{"formula": "structurally distorted (100)-oriented cubic TaN with a bare surface", "case": "surface Ta atom (bonded to 5 N, and to C of the adsorbate; 0.6 Å below the adsorbate-free surface's top heavy atom; one of 3 alike) beside intact adsorbed aniline, surface coverage 0.65 nm⁻²", "xc": "r2SCAN+rVV10", "remark": "the thin slab distorts; the surface is metastable, as it has a lower form", "shortest Ta–N bond length [Å]": 2.19, "longest Ta-N bond distance [Å]": 2.24, "tantalum–carbon bond distance to the adsorbate [Å]": 2.37}